Calculations on the intermetallic TiTaMo<sub>2</sub>(110) surface (P4mm, No. 99) (d<sub>slab</sub> = 4.4 Å) with HSE06 yield a work function Φ of 4.5 eV.
With PBEsol, we obtain for the (010) facet of uranium silicide USi (Pnma, No. 62) (d<sub>slab</sub> = 7.0 Å) a work function Φ of 4.0 eV.
Calculations on the (110) surface of MgZrPdZn (F-43m) (9.2 Å film) with r2SCAN+SOC yield a work function Φ of 3.9 eV.
Calculations on the (010) facet of tantalum vanadium oxide Ta<sub>2</sub>VO<sub>6</sub> (C2/m, No. 12) (d<sub>slab</sub> = 3.7 Å) with PBEsol yield a work function Φ of 3.9 eV.
Calculations on the (110) surface of Ta2Ru3IrAl2 (P4mm) (4.3 Å film) with r2SCAN yield a work function Φ of 4.7 eV.
With mBEEF, we obtain for S substituting for Se (next to 2 Sn and 1 V) in a sheet of VSnSe4 (12.5% S) (remark: doubtful) a work function Φ of 6.1 eV.
Calculations on the (0001) facet of palladium gold tin antimonide Pd<sub>3</sub>AuSn<sub>2</sub>Sb<sub>6</sub> (R-3, No. 148) (d<sub>slab</sub> = 7.5 Å) with r2SCAN+SOC (remark: doubtful: the k-mesh, or the interpolation on it, may be too coarse) yield a work function Φ of 4.6 eV.
Calculations on the rock-salt CrN(001) surface (Fm-3m, No. 225) (d<sub>slab</sub> = 6.1 Å) with PBEsol (remark: not the ground state) yield a work function Φ of 4.1 eV.
Calculations on the (010) facet of titanium molybdenum tantalum carbide TiMoTaC<sub>3</sub> (C2/m, No. 12) (d<sub>slab</sub> = 13.9 Å) with PBEsol yield a work function Φ of 4.2 eV.
Calculations on the (11-20) surface of Mo2C (R-3m) (7.4 Å film) with LDA yield a work function Φ of 4.1 eV. Experimentally, Mo2C (phase not stated) has a work function of 4.74 eV.
Calculations on the (010) surface of Y6GeTe3Se2 (C2/m) (12.4 Å film) with PBEsol yield a work function Φ of 3.0 eV.
With PBEsol, we obtain for the intermetallic PdNiSn(100) surface (P2<sub>1</sub>/m, No. 11) (d<sub>slab</sub> = 7.7 Å) a work function Φ of 4.5 eV.